Simulation summary

Ni(tmeda)(C2H4)Cl adsorbed on Al/Ni-terminated NiAl(110), tmeda: tetramethylethylenediamine by rev-vdW-DF2 (remark: a bond is so stretched that an adsorbate may be little more than its pieces; some starts fell apart, so it may be short-lived) -> net Bader charge on the adsorbate -0.97 e, work function change on adsorption (one adsorbate per 1.64 nm²) -1.13 eV, highest harmonic wavenumber of the adsorbate 3109 cm-1
parallel bilayer of WSi2N4 midway between AbBcBbA BcCaCcB and AbBcBbA CaAbAaC stacking, bottom-up stacking notation, uppercase anions, clamped-ion calculation with symmetric dual-gate doping and 300 K carriers by r²SCAN+rVV10 (remark: not checked against measurements) -> electronic free energy relative to AbBcBbA BcCaCcB stacking with 3×10¹³ electrons per cm² 12.72 meV per unit cell
fcc Ir (#225), Ir-vacancy-assisted migration of Ir-site Ga, path: the lowest for long-range travel by GGA-PBEsol (remark: this method missed its lab check) -> migration volume (positive if pressure raises the barrier) 2.2 Å³, slope of the migration barrier with tensile biaxial strain in the (111) plane (minimum over orientations) -146 meV/%, slope of the migration barrier with tensile biaxial strain in the (111) plane (maximum over orientations) -54 meV/%, slope of the migration barrier with tensile strain under uniaxial stress along [100] (minimum over orientations) -144 meV/%, slope of the migration barrier with tensile strain under uniaxial stress along [100] (maximum over orientations) 37 meV/%
amorphous HfO<sub>2</sub> with 6.7 OH/nm², H2O adsorbed on a full inhibitor layer of butylamine (bound by BuNH2 + OH* → C4H10N* + H2O; 4.2 per nm²), surface cell area 1.19 nm² by transition-state theory on r²SCAN+rVV10 (remark: this method missed its lab check on layers' densities and losses; one patch of a glass that a learned potential made) -> Arrhenius activation energy of molecular desorption (250 °C) 0.81 eV, log10 of the prefactor of molecular desorption in s⁻¹ (250 °C) 17.0, log10 of the rate constant of molecular desorption in s⁻¹ (150 °C) 7.3, log10 of the rate constant of molecular desorption in s⁻¹ (250 °C) 9.1, log10 of the rate constant of molecular desorption in s⁻¹ (350 °C) 10.4, log10 of the rate constant of molecular desorption in s⁻¹ (450 °C) 11.3
ScCuGe (P-62m), r2SCAN structure by GGA-PBEsol -> mean Fermi velocity 3.80 ×10⁵ m/s
α-cristobalite SiO2(101) with 4.9 single silanols per nm², band of the O-H stretch of OH bonded to Si (3 modes per cell) at the reacting site before the step O-H* + HfCl4 → O-HfCl3* + HCl, 1.6 nm² cell by r²SCAN+rVV10 (remark: not checked against measurements) -> infrared intensity (per cell, field normal to the surface) 13 km/mol
Ru(cyclo[C(CH2CH3)CCHCHCH])(EtCp) adsorbed on Ru(10-15) by rev-vdW-DF2 (remark: this method missed its lab check) -> formation energy (against Ru(s), CH4(g) and H2(g)) 9.38 eV
elementary step SiF<sub>3</sub>CH<sub>3</sub>* + * → CH<sub>3</sub>* + SiF<sub>3</sub>* on tetragonal WSi<sub>2</sub>(112) with Si termination by rev-vdW-DF2 (remark: not checked against measurements) -> reaction energy (each species adsorbed separately) -0.93 eV
solid Ru(C11H18)(cod) (C11H18 has SMILES C=C(CC(C)=C([CH2-])C)[C-](C)C), molecular crystal, SG P21/c, 4 f.u./primitive cell by PBE0-D4//rev-vdW-DF2 (remark: the same calculation in rev-vdW-DF2 missed its lab check on differences between like compounds) -> static sublimation energy (no vibrations) 101.8 kJ/mol, sublimation enthalpy at 298 K (estimated as the static energy minus 2RT) 96.9 kJ/mol, D4 dispersion part of the static sublimation energy 119.2 kJ/mol
interstitial H in amorphous In-Ga-Zn oxide (In:Ga:Zn = 1:1:4), charge -1, as a hydroxyl whose O is bonded to Zn at 2.05 Å, Zn at 2.10 Å, Zn at 2.12 Å, with the next O 2.08 Å from H by r²SCAN (remark: a learned potential made the glass; this method's wavenumbers just missed their lab check) -> harmonic O-H stretch wavenumber 3490 cm-1, O-H bond length 0.979 Å, Bader charge of H 0.61 e
amorphous Al2O3 with 7.2 F per nm², Cl atom (bonded to Ti, and to Al of the surface; Cl-Ti 2.37 Å, Cl-surface Al 2.51 Å) of intact adsorbed TiCl4, coverage 0.90 per nm² by PBEsol ΔSCF on r²SCAN+rVV10 geometries (remark: its lab check passed, but had no case like this; one small patch, and a learned potential made the glass; the surface is metastable, as it has a lower form; partly dissociated, with a bond stretched by over 18%; a bond of the surface opens) -> core-level Cl 2p3/2 binding energy (from the vacuum level of the adsorbate-free surface, calibrated to one measured line) 205.08 eV
H-terminated 4H-SiC(000-1) with bilayer steps, reaction NH3(g) + H* → NH2* + H2(g) (exchange with a surface group; the two bonds swap partners) at a surface Si atom at a step's edge, 2.62 nm² supercell by r²SCAN+rVV10 -> length of the new N-Si bond in the product 1.72 Å
an In dangling bond (backed by two As and one O) near the interface of Al2O3 on In-terminated InAs(001), 0.7 Å into the InAs from interface 2, the lower cation-terminated (001) face of InAs against Al2O3, total charge 0, reaction: In• + H2 → In-H + H by r²SCAN (remark: one path at one site in one model; the released atom ends up bonded, not free; only H's modes are counted; not checked against measurements) -> zero-point correction to the forward barrier (with hydrogen) -0.190 eV, zero-point correction to the forward barrier (with deuterium) -0.134 eV, zero-point correction to the reverse barrier (with hydrogen) -0.072 eV, zero-point correction to the reverse barrier (with deuterium) -0.051 eV, zero-point correction to the reaction energy (with hydrogen) -0.118 eV, zero-point correction to the reaction energy (with deuterium) -0.084 eV
bare Co(0001) surface, MoO2Cl2 adsorbed on a full inhibitor layer of 3-hexyne (bound by hexyne → C6H9* + ½ H2; 3.4 per nm²), surface cell area 1.47 nm² by r²SCAN+rVV10 -> shortest distance from the molecule's O to the surface's Co 1.97 Å, shortest distance from the molecule's Mo to the surface's Co 2.40 Å, height of the precursor's Mo above the undisturbed layer's top heavy atom -2.2 Å, net Bader charge of the adsorbed molecule -1.31 e
short-circuited thin-film capacitor of (001)-oriented P4mm PbZr<sub>0.5</sub>Ti<sub>0.5</sub>O<sub>3</sub> contacted by the VO<sub>2</sub> planes of two SrVO<sub>3</sub>(001) electrodes, 17 cation planes thick, ending in PbO, ordered alloy, cubic perovskite SrVO3 strained to fit the film, abrupt single-domain model by LDA on r²SCAN+rVV10 geometries (remark: not checked against measurements; sensitive to spin; a band edge is near the Fermi level in r2SCAN+rVV10, so carriers may spill into the film) -> out-of-plane electric field in the film (negative if it opposes the polarization) -3.2 MV/cm
product complex of the gas-phase reaction CoCp2 + Si(OH)4 → Co(OSi(OH)3)Cp + CpH, doublet; second reactant: a molecular model of a silanol, in a model with no Si-H; surface modeled: silica by ωB97X-D3(BJ) -> entropy at 298 K and 1 bar relative to the separated reactants -169.7 J/(mol K), total Hirshfeld charge on the first reactant's atoms 0.32 e, net spin population on the first reactant's atoms 0.96